First-principles data

Within PBEsol, F incorporated on the N sublattice in GaN (neutral charge state, relaxed off-site F, interstitial-vacancy-like configuration) is found to have a distance from F to Ga (the nearest Ga among the neighbors of F and of its starting site) of 1.93 Å, a stretching force constant between F and Ga (the nearest Ga among the neighbors of F and of its starting site) of 6.1 eV/Å², a distance from F to Ga (the 2nd nearest Ga among the neighbors of F and of its starting site) of 2.03 Å, a stretching force constant between F and Ga (the 2nd nearest Ga among the neighbors of F and of its starting site) of 3.2 eV/Å², a distance from F to Ga (the 3rd nearest Ga among the neighbors of F and of its starting site) of 2.14 Å and a stretching force constant between F and Ga (the 3rd nearest Ga among the neighbors of F and of its starting site) of 1.9 eV/Å².